{"formula": "Co5 Ta4", "sg": "I4/mmm, #139", "case": "(100) surface, 4.0 Å slab", "xc": "MVS", "computed Eg [eV]": 0.00}
{"formula": "ordered Si0.5Ge0.5", "sg": "Fmmm, #69", "case": "(100) surface, H-capped slab of thickness 13.7 Å", "xc": "PBEsol", "computed min. direct gap [eV]": 0.822}